compound & method & remark & log10 of an upper bound on the high-pressure rate constant in s⁻¹ at 200 °C & log10 of an upper bound on the high-pressure rate constant in s⁻¹ at 300 °C & log10 of an upper bound on the high-pressure rate constant in s⁻¹ at 400 °C \\
\hline
gas-phase reaction Ge(OH)3 → Ge(OH)2 + OH & a collision-limit estimate on PBE0-D3(BJ) & not checked against measurements & -5.8 & -1.9 & 0.8 \\